DFT results

Th2PbC (R-3m), (10-17) slab by r²SCAN → surface energy 1.13 J/m²
Ca4Au5Ge3 (Pm) by r2SCAN, from the optical spectrum → plasma energy of the free electrons 3.01 eV
AgAlSnSe4 (I-4) by Boltzmann equation in r2SCAN+rVV10 → share of the lattice thermal conductivity that is tunnelling between modes at 300 K by the Boltzmann equation in r2SCAN 3.16 %, ratio of the best direction's lattice thermal conductivity to the worst's at 300 K by the Boltzmann equation in r2SCAN 1.07, lattice thermal conductivity in its worst direction at 300 K by the Boltzmann equation in r2SCAN 1.97 W/(m K), mean width of the phonons, as a share of their frequency, at 300 K by the Boltzmann equation in r2SCAN 2.17 %, mean lattice thermal conductivity at 300 K by the Boltzmann equation in r2SCAN 2.01 W/(m K), mean lattice thermal conductivity in r2SCAN with dispersion forces at 300 K in grains of 20 nm 0.733 W/(m K)
Ca2La2O5 (Cmce), (001) slab by r²SCAN → surface energy 1.11 J/m²
ordered Sc0.5Ga0.5N (Pna21) by HSE06 → computed least direct gap 4.57 eV, density 4.65 g/cm³, energy above competing phases 186 meV/atom
KDy(CO3)2 (C2/c) by the free ion's multiplets → free f ion's effective moment at 300 K 10.6 μB
Na3Ti2Si2O8(PO4) (Cc) by HSE06 → computed band gap 4.76 eV
NaMnCl4 (C2/c) by r2SCAN+rVV10 → bulk modulus 17 GPa
RbScO2 (R-3m), (10-14) slab by r²SCAN → ionization potential 3.66 eV
ZnRuO4 (P2/c) by Boltzmann equation in r2SCAN (remark: without scattering by spins) → ratio of the lattice thermal conductivity in r2SCAN at 300 K in the best direction to that in the worst 2.16, lattice thermal conductivity in r2SCAN at 300 K in the worst direction 3.49 W/(m K), mean lattice thermal conductivity at 300 K by the Boltzmann equation in r2SCAN 5.10 W/(m K)
V6RhSi (Pm-3) by r²SCAN → shear modulus 104 GPa, Young's modulus 270 GPa
ZnSiBi2 (I-42d) by r2SCAN+rVV10 → bulk modulus 48 GPa